Computed values

At the r2SCAN0 level, orthorhombic sodium tetrachloroberyllate (Na₂BeCl₄) in Pnma, no. 62 shows a ΔH_f of -1.96 eV/atom. In the lab, Na2BeCl4 (phase not stated) shows a formation enthalpy of -1324.2 kJ/mol (298 K). At the r²SCAN level, trigonal BeSb₂ in P-3m1, no. 164 shows an average volume per atom of 26.1 Å^3/atom. At the PBE linear response, mean field level, tetragonal ZrFe₄Zn₄Al₄ in I4/mmm, no. 139 (transition: Curie) shows a linear-response mean-field estimate of the Curie point of 681 K. According to GGA-PBE, cubic La₂CrO₆ in Fm-3m, no. 225 has a magnetization M of 0.00 μB per atom.